FeCo₁₅Ni₄ in P4/mmm, under 5 GPa pressure; DFT-PBEsol; net magnetic moment: 1.4 μB per atom
Hf₃FeIr₂ in P4/mmm; DFT-PBEsol (remark: doubtful); net magnetic moment: 0.1 μB per atom
CrTaN₂ in Cm; vdW-DF-cx; net magnetic moment: 0.0 μB per atom
VFeRhPt in Pmmm, under 3 GPa pressure; DFT-PBEsol (remark: doubtful); net magnetic moment: 0.4 μB per atom
α-elemental iron, ε_[111] = -2.4%, uniaxial; WC; net magnetic moment: 2.1 μB per atom [experiment: unstrained Fe (Im-3m): saturation moment per atom 2.22 μB (from saturation magnetisation)]
MnIrCoSn in F-43m; DFT-HSE06; net magnetic moment: 1.3 μB per atom
manganese(III) iodide (MnI₃) in P6₃/mcm, parallel spins; BEEF-vdW; net magnetic moment: 1.0 μB per atom
KCdCrBr₆ in P312, ε_biax = -0.5% in the (0001) plane; DFT (LDA); net magnetic moment: 0.3 μB per atom
NiPd₃ in Cmmm; DFT (LDA); net magnetic moment: 0.4 μB per atom
Fe₃Mo in Pm-3n; LAK (remark: doubtful); net magnetic moment: 1.5 μB per atom
Ce₂PdGe in P2₁/m; BEEF-vdW; net magnetic moment: 0.5 μB per atom
C₁₂H₁₂Br₂Cl₂CuN₂ in P-1; DFT (LDA); net magnetic moment: 0.0 μB per atom
EuCa₂Sn₄ in Immm; WC; net magnetic moment: 1.0 μB per atom
Cd₃MnS₃Se in Amm2, ε_biax = -1% in the (001) plane; DFT-HSE06; net magnetic moment: 0.6 μB per atom
MoRuCoAl in Pmmm; DFT-HSE06; net magnetic moment: 0.5 μB per atom
Nb3Cr5C4 in P4mm, spins alternating (110) planes; DFT-PBEsol; net magnetic moment: 0.0 μB per atom